Simulation summary

| Formula | System | Functional | Substitution energy E_sub [eV] |
|---|---|---|---|
| β-InSe | molybdenum replacing indium, 1 in every 16 substituted | MACE-MPA-0+D3(BJ) (machine-learned potential) | 2.43 |